First-principles data

| Crystal | Case | Method | Shortest bond from adsorbate Si to surface Pt [Å] |
|---|---|---|---|
| SiH2Cl2 adsorbed on the clean Pt(111) surface | coverage 0.94 per nm², reacted: split into SiCl2 (on Pt) and 2 × H (on Pt), 2 Si-H bonds opened | vdW-DF2 | 2.34 |